Task: estimate the GFN1-xTB (tight binding) result for ordered Sn$_{0.125}$Si$_{0.375}$Ge$_{0.5}$ (space group #156).
Answer: volume 24 Å³/atom